Calculated properties

At the r2SCAN+rVV10 level, a free-standing (010) slab of antipolar orthorhombic (Pbca) ZrO2 with 6 cation layers (indexed in a 10.1 × 5.3 × 5.1 Å basis, double-sided HF adsorption, 2 per side per 51 Å² cell) (remark: not checked against measurements) shows a d_1,2 (cation layers numbered from the surface, mean of both surfaces) of 2.599 Å, a d_2,3 (cation layers numbered from the surface, mean of both surfaces) of 2.641 Å and a d_3,4 (cation layers numbered from the surface, mean of both surfaces) of 2.627 Å.

At the r2SCAN+rVV10 level, a free-standing α-Ga2O3(10-10) slab (corundum, R-3c) with 10 cation layers (indexed in a 5.0 × 5.0 × 13.4 Å basis, double-sided HF adsorption, 3 per side per 67 Å² cell) (remark: not checked against measurements) shows a d_1,2 (cation layers numbered from the surface, mean of both surfaces) of 1.433 Å, a d_2,3 (cation layers numbered from the surface, mean of both surfaces) of 1.484 Å, a d_3,4 (cation layers numbered from the surface, mean of both surfaces) of 1.422 Å, a d_4,5 (cation layers numbered from the surface, mean of both surfaces) of 1.449 Å and a d_5,6 (cation layers numbered from the surface, mean of both surfaces) of 1.429 Å.

At the r2SCAN+rVV10 level, a substrate-free (10-10) slab of 4 cation planes cut from hexagonal La2O3 (space group P-3m1) (hkl for a 3.9 × 3.9 × 6.1 Å cell, 2×1 in-plane cell, +2 H2O per face per 48 Å²) (remark: not checked against measurements; sensitive to the arrangement of H) shows an interlayer separation Δz between cation planes 1 and 2 (plane 1 on the higher-vacuum-level side) of 3.344 Å, an interlayer separation Δz between cation planes 2 and 3 (plane 1 on the higher-vacuum-level side) of 3.431 Å and an interlayer separation Δz between cation planes 3 and 4 (plane 1 on the higher-vacuum-level side) of 3.355 Å.

At the r2SCAN+rVV10 level, a substrate-free Hf0.5Zr0.5O2 film with a thickness of 8 cation layers, cut parallel to the (101) plane of the polar Pca21 crystal (bare slab strained biaxially to -3%, with c as the polar axis and Hf planes alternating with Zr planes) (remark: not checked against measurements; it may have no barrier to the lower form; only metastable) shows a cation sublattice layer spacing L1–L2 (L1 at the positive face of the polarization P) of 1.870 Å, a cation sublattice layer spacing L2–L3 (L1 at the positive face of the polarization P) of 1.805 Å, a cation sublattice layer spacing L3–L4 (L1 at the positive face of the polarization P) of 1.819 Å, a cation sublattice layer spacing L4–L5 (L1 at the positive face of the polarization P) of 1.935 Å, a cation sublattice layer spacing L5–L6 (L1 at the positive face of the polarization P) of 1.972 Å and a cation sublattice layer spacing L6–L7 (L1 at the positive face of the polarization P) of 1.966 Å.

According to r2SCAN+rVV10, c-CeO2(100) (fluorite, Fm-3m, free-standing slab, 6 cation layers) (3 HF adsorbed on each surface per 29 Å² cell) (remark: not checked against measurements) has a d_1,2 (cation layers numbered from the surface, mean of both surfaces) of 2.726 Å, a d_2,3 (cation layers numbered from the surface, mean of both surfaces) of 2.715 Å and a d_3,4 (cation layers numbered from the surface, mean of both surfaces) of 2.715 Å.